Simulation summary

## molybdenum nickel silicide (MoNiSi) in F-43m, (110) surface plane, 4.0 Å film
DFT-PBE results
work function: 4.6 eV

## ordered Ta0.25Nb0.75C (11-20) in R-3m, 4.7 Å film
DFT-PBEsol results
work function: 4.1 eV

## scandium tantalum carbide (ScTaC2) in R-3m, (11-20) surface plane, 4.8 Å film
DFT-PBEsol results
work function: 3.6 eV

## MnFePdNi in P4mm, (110) surface, 5.7 Å film
PW91 results
work function: 4.3 eV